{"compound": "interstitial C near the interface between nitrided SiO₂ and the (112̄0) face of 4H-SiC", "system": "0.9 Å from interface 2 on the amorphous SiO₂ side, 1 N neighbours at q = +2, 1 H, 1 O and 2 Si neighbours at q = -2", "method": "HSE06", "remark": "one site in one model; the defect moves or rebonds away from this site; this method missed its lab check", "Fermi level above the 4H-SiC VBM at which charge states 0 and -1 have equal formation energy [eV]": 2.92, "ε(0/-1) relative to the conduction band minimum of 4H-SiC, measured downward [eV]": 0.22, "(0/-1) charge transition level above the a-SiO₂ VBM [eV]": 5.51, "energy from the 0/-1 transition level up to the amorphous SiO₂ CBM [eV]": 1.96}